When an inhibitor layer of butanethiol (bound by BuSH → C4H9S* + H*) on NiSi(010) (bare, space group Pnma, shortest axis b) (1.13 nm² surface unit cell) is calculated with r²SCAN+rVV10 (remark: this method missed its lab check on layers' densities and losses; the slab has a lower form), the coverage at saturation, defined by site exhaustion or by further molecules gaining over 1.6 eV less than the first is 4.4 molecules per nm².
We ran rev-vdW-DF2 on the band of the symmetric C-H stretch of CH3 bonded to Si (one mode per cell) at the reacting site before the step SiH2CH3* → SiH* + CH4(g) (at two bonded surface atoms (Si-SiH2CH3 and Si-H)) on otherwise H-terminated Si(110) (1.3 nm² supercell) (remark: not checked against measurements) and found that its surface-normal component of the infrared intensity per cell is 2.3 km/mol.
We ran r²SCAN+rVV10 on the reaction [C4H9O3P]H* + MoCl5 → [C4H9O3P]MoCl4* + HCl at a full inhibitor layer of butylphosphonic acid (bound by BuPO3H2 + OH* → PC4H10O3* + H2O; 5.4 per nm²) on amorphous Al2O3 surface bearing 7.2 OH groups per nm² (1.11 nm² surface unit cell) (remark: not checked against measurements; a chelated product may be lower; one patch of a glass that a learned potential made; the reference layer relaxed to a lower form; the slab has a lower form) and found that its ΔE, separated reactants → separated products is 0.44 eV.
We ran r²SCAN on an O atom (bonded to 2 In, 1 Ga and 1 Zn; 2.69 Å from the defect) at interstitial H (charge -1; as a hydroxyl; nearest metals Zn at 2.4 Å, In at 2.7 Å, Ga at 2.7 Å, Zn at 2.7 Å and In at 2.8 Å) in amorphous In-Ga-Zn oxide (In:Ga:Zn = 1:3:2) (remark: not checked against measurements; a learned potential made the glass; metals trap two of the electrons, and in HSE06 such forms are almost never as stable as charge +1; includes a lasting rearrangement of the glass; without the cell's charged background, about 0.2 eV higher per unit of positive charge; with the core hole its sign may differ) and found that its ΔE_B(O 1s, initial state) with respect to the pristine-film O average is -0.11 eV and its O 1s BE shift (initial state only, same atom, defective minus pristine) is 0.10 eV.
When the reaction [C4H9S]* + TiCl4 → Cl* + [C4H9S]TiCl3 at a full inhibitor layer of butanethiol (bound by BuSH → C4H9S* + ½ H2; 5.7 per nm²) on bare Ru(0001) (1.57 nm² cell) is calculated with rev-vdW-DF2//r²SCAN+rVV10 (remark: not checked against measurements; the separated products may be too high), the ΔE, separated reactants → separated products is 1.63 eV.
We ran RPBE//r²SCAN+rVV10 on the reaction SiH3CH3(g) → SiH2CH3* + H* (dissociative adsorption) at the two atoms of one dimer (bare Si and bare Si) on clean Ge(001)-2×1 terminated by a monolayer of Si (surface cell area 2.56 nm²) (remark: not checked against measurements) and found that its reactant adsorption energy (negative if bound) is 0.09 eV and its E_rxn (product vs. separated reactants) is -1.62 eV.
When the band of the O-H stretch of OH bonded to Si (2 modes per cell) at the reacting site before the step O-H* + SiMe3Cl → O-SiMe2Cl* + CH4 on amorphous SiO2 slab bearing 4.1 OH per square nanometer of surface (1.5 nm² supercell) is calculated with r²SCAN+rVV10 (remark: such values missed their lab check in r2SCAN+rVV10; one small patch, and a learned potential made the glass), the ν̃_harm of the band's lowest-wavenumber component is 3831 cm^-1, the maximum harmonic wavenumber among the band's modes is 3861 cm^-1, the harmonic vibrational frequency for an electric field normal to the surface is 3859 cm^-1 and the harmonic vibrational frequency (E ∥ surface) is 3835 cm^-1.
We ran LAK on r²SCAN geometries on an In atom (bonded to 5 O; 3.78 Å from the defect) at an O vacancy (charge +2; the missing O was bonded to 1 In and 3 Zn; nearest metals In at 1.6 Å, Zn at 2.5 Å, Zn at 2.5 Å, Zn at 2.7 Å and Ga at 3.0 Å) in amorphous In-Ga-Zn-O (In:Ga:Zn = 1:1:4) (remark: such values missed their lab check, which had only other elements; a learned potential made the glass) and found that its ¹¹⁵In NMR quadrupolar coupling parameter C_Q is 161 MHz.
When SiBr3Cl_ads → SiBr3_ads + Cl_ads on silicon-terminated tetragonal MoSi2(112) is calculated with RPBE//rev-vdW-DF2 (remark: not checked against measurements), the energy change of the surface reaction, each species adsorbed on its own is -1.46 eV.
We ran r²SCAN+rVV10//rev-vdW-DF2 on NH3 adsorbed on Ni-terminated δ-Ni2Si(100) (axes b < a < c) (remark: the same calculation in rev-vdW-DF2 missed its lab check) and found that its chemisorption or physisorption energy (negative if bound) is -1.37 eV.
When the reaction imidazole → C3H3N2* + H* (by C-H scission) on clean W(110) surface (1.13 nm² surface unit cell) is calculated with r²SCAN+rVV10, the q_B(reacting W, TS) from Bader charge analysis is 0.24 e, the q_B(reacting C, TS) from Bader charge analysis is 0.28 e and the q_B(reacting H, TS) from Bader charge analysis is -0.11 e.
When MoO2(NH3)Cl2* → MoO2Cl2* + NH3* on the Mo/N-terminated β-Mo2N(001) surface is calculated with harmonic transition-state theory on rev-vdW-DF2 (remark: this method missed its lab check on barriers; the program warned about an electronic state; a lower minimum than the products' lies just after the saddle), the log10 of the reverse rate coefficient in s⁻¹ per surface site at 300 °C, for unit coverages of the reacting species is 4.5.
We ran r²SCAN+rVV10 on one iridium atom on an unsupported 1T-phase TiS2 monolayer with one sulfur vacancy on the upper side (as adsorbed, incident from above) and found that its Bader charge on the Ir atom is -0.25 e, its m_Hirshfeld(Ir) is 0.03 Bohr magnetons, its total spin moment M_tot is 0.96 Bohr magnetons, its shortest iridium–titanium distance is 2.28 Å and its shortest iridium–sulfur distance is 2.33 Å.
We ran a mean-field microkinetic model on rev-vdW-DF2 (worse than guessing on published processes) on thermal ALD of Ir on Ir(211) using Ir(acac)(CO)2 and H2O (doses: 10 Pa for 2 s then 100 Pa for 10 s, with 5 s purges, acac: acetylacetonate) (remark: this model missed its lab check; every site acts as a step edge in the model; the precursor already loosens a ligand as it lands; the model has no sink for the precursor's carbon, so any that stays limits growth; no sign that the precursor is stable; rests on which adsorbates are assumed to crowd each other; the precursor may go on decomposing, so the real window may end far lower; the film may be impure) and found that its upper bound of the ALD temperature window, 50–400 °C scan is 400 °C.
When layered hexagonal (held flat) AlN with Zn on 4.17% of the cation sites and Hf on 4.17% of the cation sites (stress-free, one quasi-random Al44Zn2Hf2N48 cell) is calculated with HSE06 on r²SCAN+rVV10 geometries (remark: not checked against measurements), the total energy difference with respect to the wurtzite phase is 201.3 meV per formula unit.
When rock salt-type GaN:Zn,Zr (4.17% Zn, 4.17% Zr, relative to all cations) (zero stress, one Ga44Zn2Zr2N48 special quasirandom structure (SQS)) is calculated with LDA (remark: not checked against measurements), the a lattice parameter is 4.208 Å.
We ran harmonic transition-state theory on optB88-vdW//rev-vdW-DF2 on the reaction HI* + O* → OH* + I* on Al-terminated θ-CuAl2(001) (remark: the same calculation in rev-vdW-DF2 missed its lab check on barriers; a lower minimum than the products' lies just after the saddle) and found that its log10 of the reverse rate coefficient in s⁻¹ per surface site at 300 °C, for unit coverages of the reacting species is 6.5.
When AlMe2Cl adsorbed on bare bixbyite In2O3(111) (coverage 0.56 per nm², reacted: split into AlCH3Cl (on O) and CH3 (on O), 1 Al-C bond opened) is calculated with RPBE-D3//r²SCAN+rVV10 (remark: not checked against measurements; electrons probably enter the slab's conduction band, so it's sensitive to the cell and method; counts from the monomer, though the vapour can be largely dimers; other products may be lower), the energy of reactive adsorption from the gas phase, negative for exothermic adsorption is -2.69 eV.
When Sn on the Zn site in ZnO (energetically preferred configuration in each charge state) is calculated with DD-r²SCAN (remark: unreliable, as a carrier is only weakly bound; not checked against measurements), the strain derivative of the defect formation energy, dE_f/dε, for biaxial tension in the (001) plane, q = +1, E_F at the VBM is -145 meV/% and the ∂E_form/∂ε for [100] uniaxial loading with free lateral relaxation, tensile strain positive, charge +1, Fermi energy at the VBM is -40 meV/%.
When the gas-phase reaction Rh(iPr-amd)3 + H2 → RhH(iPr-amd)2 + HiPr-amd (iPr-amd: N,N'-diisopropylacetamidinato) is calculated with transition-state theory on ωB97M(2)//PBE0-D3(BJ) (remark: not checked against measurements; oxidative addition wasn't searched), the log10 k_eff (s⁻¹) per molecule at 100 Pa co-reactant pressure and 200 °C is -10.7, the log10 k_eff (s⁻¹) per molecule at 100 Pa co-reactant pressure and 300 °C is -8.0 and the log10 k_eff (s⁻¹) per molecule at 100 Pa co-reactant pressure and 400 °C is -6.2.
We ran CCSD(T) with measured sublimation enthalpies on the reaction Rh(acac)(CO)2(g) + 27/4 O2(g) → Rh(s) + 7 CO2(g) + 7/2 H2O(g) (acac: acetylacetonate) and found that its heat of reaction at 298 K (ΔH) is -30.80 eV.
We ran RPBE ΔSCF on r²SCAN+rVV10 geometries on a C atom (in C12H11Mo; bonded to 2 C and Mo, and to 2 Mo of the surface) of reacted Mo(C6H6)2 (split into C12H11Mo (on Mo) and H (on Mo)) on clean Mo(110) surface (at a coverage of 0.89/nm²) (remark: not checked against measurements; other products may be lower) and found that its core-level C 1s binding-energy shift (relative to C bonded to H, 2 C and Mo in gaseous Mo(C6H6)2, after adding the adsorbate-free surface's work function) is -1.23 eV.
When TiO2 (rutile) (P42/mnm phase, (001) film at 50% of the coherency strain on IrO2, ideal rutile frame with a ≤ b) is calculated with LDA (remark: the same calculation in r2SCAN+rVV10 missed its lab check; r2SCAN+rVV10 missed a lab check of how strain shifts anatase's soft mode; undoped rutile TiO2 comes out much too soft), the a-axis soft-mode frequency is 146 cm^-1, the soft-mode wavenumber along b is 146 cm^-1, the soft phonon frequency for polarization along c is 144 cm^-1, the soft-mode fraction of the ionic dielectric constant along a is 0.96, the fraction of the b-axis ionic permittivity due to the soft mode is 0.96 and the soft-mode fraction of the ionic dielectric tensor component ε_ion,cc is 1.
We ran rev-vdW-DF2//r²SCAN+rVV10 on the reaction Ga* + 3 F* + 3 Al(CH3)3(g) → Ga vacancy + Ga(CH3)3(g) + 3 AlF(CH3)2(g) at a top Ga atom (originally bonded to 3 F and 2 O) on surface-fluorinated β-Ga2O3(010), 11.6 F nm⁻² (surface unit cell of 1.37 nm²) (remark: r2SCAN+rVV10 missed its lab check on which materials etch; the surface is metastable, as it has a lower form) and found that its overall reaction energy per atom removed is 0.51 eV.
When HF-mediated Si–Ge bond scission in the SiGe model cluster SiH2(OH)-Ge(SiH3)3 in water (with 3 extra explicit water molecules and 1 M etchant, via an associative route) is calculated with ωB97M-V/SMD//B3LYP-D4 (remark: this method missed its lab check; the change with temperature is unreliable; ωB97M-V's barriers for Ge and SiGe are far above those from measured etch rates), the ΔG‡ at 80 °C (maximum rise in G from the reactants or any prior minimum) is 64.2 kJ mol⁻¹ and the base-10 logarithm of the per-bond Eyring rate in s⁻¹ at 80 °C and an etchant concentration of 1 mol L⁻¹ is 3.4.
When an Au interstitial in 4H-SiC (P63mc, #186) (net spin moment: 1 μB for charge +2, 0 μB for charge +1, metastable defect configuration for charge +1) is calculated with r²SCAN (remark: this method missed its lab check), the (2+/+) level relative to the valence band maximum is 0.20 eV and the (2+/+) level's depth below the conduction band minimum is 2.41 eV.
We ran harmonic transition-state theory on optB88-vdW//rev-vdW-DF2 on the reaction BO* → B* + O* on Si-terminated PtSi(011) (axes b < a < c) (remark: the same calculation in rev-vdW-DF2 missed its lab check on barriers; the surface itself rearranges) and found that its log10 of the reverse rate coefficient in s⁻¹ per surface site at 300 °C, for unit coverages of the reacting species is 6.0.
We ran ωB97M-V/SMD//B3LYP-D4 with 12 explicit outer waters on the acid ionization of [Ga(NH3)2(H2O)4]³⁺ in water to H⁺ and the conjugate base [Ga(NH3)2(OH)(H2O)3]²⁺ (remark: this method missed its lab check; the method's mean absolute error on like measurements is 1.6 log units) and found that its pK_a at 25 °C is 2.3 and its standard Gibbs free energy of reaction at 25 °C is 13.4 kJ mol⁻¹.
When Ge (Fd-3m) doped with 1.85 at.% substitutional Al (8.1×10²⁰ cm⁻³) (neutral dopants in a periodic supercell, undoped r2SCAN lattice parameters, without SOC, CBM taken at L) is calculated with TASK on r²SCAN geometries (remark: the same calculation in HSE06 missed its lab check; the band edge that is followed isn't the host's outermost in this method), the calculated doping-induced band gap change between the host-like band edges is -0.013 eV.
When a freestanding 0.86-nm-diameter nanowire oriented along the [110] direction of RhSi (P213, #198) (30-atom Rh15Si15 repeat unit) is calculated with RPBE on rescaled r²SCAN geometries (remark: functionals differ widely on its moments), the largest atomic moment, m_max is 0.00 Bohr magnetons.
We ran HSE on a threefold-coordinated Ga with a dangling bond, bonded to two As and one O, near the interface of Al2O3 on the Ga-terminated GaAs(001) surface (0.5 Å into the GaAs from interface 2, the lower cation-terminated (001) face of GaAs against Al2O3, total charge +1, reaction: Ga-H + H in a bond of the channel → bare Ga + H2) (remark: one path at one site in one model; the bonds that change differ from those named; not checked against measurements) and found that its reverse energy barrier is 1.15 eV.
When the reaction EtOH → OEt* + H* (by O-H scission; EtOH = ethanol) on clean Cu(111) surface (0.88 nm² surface unit cell) is calculated with optB88-vdW//r²SCAN+rVV10 (remark: r2SCAN+rVV10 missed its lab check on barriers), the transition-state energy relative to the adsorbed state is 1.22 eV and the transition-state energy relative to the separated reactants is 0.69 eV.